Calculated properties

Crystal & System & Functional & Remark & Result \\
\hline
amorphous WO$_3$ surface bearing 4.1 OH groups per square nanometer, a model of the native oxide on W metal & reaction O-[C6H11]* + MoO2Cl2 → O-MoOCl2(O[C6H11])* at a full inhibitor layer of 3-hexyne (bound by hexyne + H* → C6H11*; 2.7 per nm²), supercell area of 1.46 nm² & r2SCAN+rVV10 & not checked against measurements; a surface atom is drawn up, over an unknown barrier; one patch of a glass that a learned potential made & adsorbed-product state energy with respect to the isolated reactants 0.66 eV \\
a-HfO$_2$ surface covered with fluorine at 6.7 atoms/nm² & reaction HfCl4 → HfCl3* + Cl* at a full inhibitor layer of aniline (bound by aniline → aniline*; 3.3 per nm²), supercell area of 1.19 nm² & ωB97M-V//r2SCAN+rVV10 & not checked against measurements; a surface atom is drawn up, over an unknown barrier; one patch of a glass that a learned potential made; the slab has a lower form & adsorbed-product state energy with respect to the isolated reactants -0.82 eV \\
amorphous TiO$_2$ with 4.1 OH per 100 Å² of surface & reaction Ru(acac)2(CO)2 → Ru(acac)(CO)2* + acac* (Ru(acac)2(CO)2 = bis(acetylacetonato)dicarbonylruthenium), supercell area of 1.46 nm² & HSE06-D3(BJ)//r2SCAN+rVV10 & not checked against measurements; one patch of a glass that a learned potential made & energy of the adsorbed products relative to the separated reactants, with surface annealing -1.15 eV \\
methylated amorphous SiO2 (a model of SiOCH), with 2.8 Si-CH3 and 1.4 OH per nm² & reaction O-[C3H9Si]* + Si(OH)(OtBu)3 → O-Si(OtBu)3* + [C3H9Si]OH (Si(OH)(OtBu)3 = tris(tert-butoxy)(hydroxy)silane) at a full inhibitor layer of (dimethylamino)trimethylsilane (bound by SiMe3(NMe2) + H* → SiC3H9* + C2H7N; 0.7 per nm²), 1.45 nm² cell & optB88-vdW//r2SCAN+rVV10 & not checked against measurements; one patch of a glass that a learned potential made; the slab may have a lower form & adsorbed-product state energy with respect to the isolated reactants -1.19 eV; overall reaction energy, separated reactants to separated products -0.45 eV \\
pristine (110) surface of NiAl & reaction Hf(MeCp)2Me(OMe) → C14H19HfO* + H* (by C-H scission; Hf(MeCp)2Me(OMe) = methoxo(methyl)bis(methylcyclopentadienyl)hafnium), supercell area of 0.92 nm² & r2SCAN+rVV10 & not checked against measurements & adsorbed-product state energy with respect to the isolated reactants -1.07 eV \\
Si(100)-2×1 fully covered by H–Si–Si–NH$_2$ dimers with the same orientation along the row & reaction N-H* + HfCl4 → N-HfCl3* + HCl, supercell area of 1.18 nm² & r2SCAN+rVV10 & not checked against measurements; the adsorbed by-product has given its proton to another atom & adsorbed-product state energy with respect to the isolated reactants -0.65 eV; desorption energy of the gaseous by-product 1.13 eV \\
pristine (100) surface of TiN & reaction [C2H2N3]* + Mo(CO)6 → [C2H2N3]Mo(CO)5* + CO at a full inhibitor layer of 1,2,4-triazole (bound by triazole → C2H2N3* + ½ H2; 5.6 per nm²), supercell area of 1.78 nm² & optB88-vdW//r2SCAN+rVV10 & not checked against measurements & adsorbed-product state energy with respect to the isolated reactants -0.38 eV; overall reaction energy, separated reactants to separated products -0.11 eV \\
clean (0001) surface of cobalt & reaction Ru(EtCp)(dmpd) → C14H19Ru* + H* (by C-H scission; Ru(EtCp)(dmpd) = (2,4-dimethylpentadienyl)(ethylcyclopentadienyl)ruthenium), supercell area of 0.84 nm² & optB88-vdW//r2SCAN+rVV10 & not checked against measurements & energy of the adsorbed products relative to the separated reactants, with surface annealing -1.70 eV \\
clean (110) surface of tungsten & reaction W(CO)6 → W(CO)5* + CO* at a full inhibitor layer of (dimethylamino)trimethylsilane (bound by SiMe3(NMe2) → SiC5H14N* + ½ H2; 2.0 per nm²), supercell area of 1.48 nm² & rev-vdW-DF2//r2SCAN+rVV10 & not checked against measurements; the inhibitors move aside, over an unknown barrier & adsorbed-product state energy with respect to the isolated reactants -3.39 eV \\
bare Ru(0001) & reaction Ru(tmm)(CO)3 → C7H5O3Ru* + H* (by C-H scission; Ru(tmm)(CO)3 = tricarbonyl(trimethylenemethane)ruthenium) at a full inhibitor layer of (dimethylamino)dimethyl(octyl)silane (bound by SiMe2(nOct)(NMe2) → SiC12H28N* + ½ H2; 1.9 per nm²), less one molecule per cell,, 1.57 nm² cell & r2SCAN+rVV10 & not checked against measurements; the reference layer relaxed to a lower form & adsorbed-product state energy with respect to the isolated reactants -1.49 eV \\
bare Pt(111) & reaction Ru(tmm)(CO)3 → Ru(tmm)(CO)2* + CO* (Ru(tmm)(CO)3 = tricarbonyl(trimethylenemethane)ruthenium) at a full inhibitor layer of butylphosphonic acid (bound by BuPO3H2 → PC4H10O3* + ½ H2; 4.8 per nm²), less one molecule per cell,, 1.67 nm² cell & r2SCAN+rVV10 & not checked against measurements; the reference layer relaxed to a lower form & adsorbed-product state energy with respect to the isolated reactants -1.41 eV \\
OH/H-terminated Si$_{0.5}$Ge$_{0.5}$(100) (Si-OH and Ge-H on every dimer, alternating from side to side along the row) & reaction HfCl4 → HfCl3* + Cl* (opening one of the surface's Si-Si bonds), supercell area of 1.22 nm² & HSE06-D3(BJ)//r2SCAN+rVV10 & not checked against measurements; one random arrangement of the alloy & adsorbed-product state energy with respect to the isolated reactants 1.23 eV \\
a-Si$_3$N$_4$ with 4.3 NH$_2$/nm² and 4.3 NH/nm² & reaction [C2H4S2]H* + Hf(NMe2)4 → [C2H4S2]Hf(NMe2)3* + HNMe2 (Hf(NMe2)4 = tetrakis(dimethylamido)hafnium) at a full inhibitor layer of 1,2-ethanedithiol (bound by ethanedithiol + NH2* → C2H5S2* + NH3; 3.4 per nm²), supercell area of 1.16 nm² & rev-vdW-DF2//r2SCAN+rVV10 & not checked against measurements; its edge-sharing tetrahedra may be unusually reactive; one patch of a glass that a learned potential made; the reference layer relaxed to a lower form; the slab has a lower form & adsorbed-product state energy with respect to the isolated reactants -1.71 eV; overall reaction energy, separated reactants to separated products -0.95 eV \\
clean (111) surface of copper & reaction Ta(NtBu)(NMe2)3 → C10H26N4Ta* + H* (by C-H scission; Ta(NtBu)(NMe2)3 = (tert-butylimido)tris(dimethylamido)tantalum) at a full inhibitor layer of butanethiol (bound by BuSH → C4H9S* + ½ H2; 6.1 per nm²), less one molecule per cell,, supercell area of 1.48 nm² & rev-vdW-DF2//r2SCAN+rVV10 & not checked against measurements; a product has no bond to the surface, and might desorb; a surface atom is drawn up, over an unknown barrier & adsorbed-product state energy with respect to the isolated reactants 1.16 eV \\
wurtzite CoO(0001) with 5.7 bridging OH per nm² (a model of cobalt's native oxide), carrying the product of MoOF4 → MoOF3* + F* & reaction MoOF3* + H2 → MoHOF2* + HF, supercell area of 1.40 nm² & optB88-vdW//r2SCAN+rVV10 & not checked against measurements; its electronic state is in doubt; the precursor's own reaction is doubtful; this method nearly closes the oxide's gap & adsorbed-product state energy with respect to the isolated reactants 1.14 eV; desorption energy of the gaseous by-product 0.43 eV \\
bare Mo(110) & reaction CH3O3S* → CH3O2S* + O* at a full inhibitor layer of methanesulfonic acid (bound by MeSO3H → CH3SO3* + ½ H2; 5.9 per nm²), 1.54 nm² cell & optB88-vdW//r2SCAN+rVV10 & r2SCAN+rVV10 missed its lab check on layers' densities and losses; the products may lie far above their lowest places & ΔE$_{rxn}$ (adsorbed products) 0.15 eV \\
4H-SiC(0001), with one OH on each top Si atom & reaction Ru(PhEt)(Et-chd) → Ru(PhEt)* + Et-chd (with further changes of bonds; Ru(PhEt)(Et-chd) = (1-ethyl-1,4-cyclohexadiene)(ethylbenzene)ruthenium), 0.98 nm² cell & HSE06-D3(BJ)//r2SCAN+rVV10 & not checked against measurements; on the hexagonally stacked one of this polytype's two terraces; other bonds change too & overall reaction energy, separated reactants to separated products 1.80 eV \\
amorphous MoO$_3$ with 4.1 OH/nm² (model of the native oxide on Mo) & reaction O-[C3H9Si]* + MoCl5 → O-MoCl4* + [C3H9Si]Cl at a full inhibitor layer of (dimethylamino)trimethylsilane (bound by SiMe3(NMe2) + H* → SiC3H9* + C2H7N; 2.7 per nm²), supercell area of 1.46 nm² & r2SCAN+rVV10 & not checked against measurements; one patch of a glass that a learned potential made & adsorbed-product state energy with respect to the isolated reactants 0.39 eV; overall reaction energy, separated reactants to separated products 0.03 eV \\
a-Ta$_2$O$_5$ with 4.7 OH nm⁻², bearing O-Ru(C$_5$H$_5$)* from O-H* + RuCp2 → O-Ru(C$_5$H$_5$)* + CpH & reaction Ru(C5H5)* + H2 → RuH* + CpH, supercell area of 1.27 nm² & rev-vdW-DF2//r2SCAN+rVV10 & not checked against measurements; one patch of a glass that a learned potential made; the reference surface relaxed to a lower form; the slab has a lower form & overall reaction energy, separated reactants to separated products 2.49 eV \\